Calculated properties

compound, symmetry, case, functional, remark, result
In3GaSe3S, "Pm, No. 6", -, LDA, -, harmonic mean of the directional hole effective masses 0.138 m₀
Ba2Au3Sn4Ge, P-4m2, "neutral Sn-on-Au antisite (5-fold site), 30-atom cell", HSEsol, -, density of electronic states g(E) within roughly 0.4 eV on either side of the Fermi level 0.294 states/eV per atom
Ca2CdAsSb, "Cmc2_1, No. 36", -, r2SCAN, -, lowest photon energy hν with α ≥ 10 μm⁻¹ 1.936 eV; reflectivity at 589 nm 36.11 %; 589 nm refractive index 3.930; extinction coefficient k at 589 nm 0.549; 193 nm refractive index 1.123; extinction coefficient k at 193 nm 1.847
Pt6AuGa, "P4/mmm, No. 123", "substitutional Ag on the Au site (AgAu), site fraction 1/4", r2SCAN+SOC, doubtful: it includes the strain energy of another functional's geometry, ΔE_sub -0.11 eV